Calculations on Co1 Cu3 Ni1 [I4mm, No. 107] with LDA yield a density of states within about 0.2 eV of the Fermi level of 1.466 states/eV per atom and a largest spin moment on one atom of 0.000 μB.